{"formula": "CoNi2", "sg": "Immm", "xc": "PBEsol", "lowest optical phonon at the zone centre (negative if imaginary) [cm⁻¹]": 190.1}
{"formula": "HfTiGe", "sg": "P31m", "case": "neutral Ti vacancy, 27-atom cell, from the pure elements", "xc": "rev-vdW-DF2", "remark": "doubtful: it includes the strain energy of another functional's geometry", "defect formation energy [eV]": 2.55}
{"formula": "Ge3As2P", "sg": "C2/m", "xc": "r2SCAN+D3(BJ)", "volume [Å³ per atom]": 22.6}
{"formula": "Bi2InS4I", "sg": "C2/m", "case": "Cl substituting for S (next to 1 Bi and 2 In), 1 in 24", "xc": "SevenNet-l3i5 (machine-learned potential)", "substitution energy [eV]": -0.67}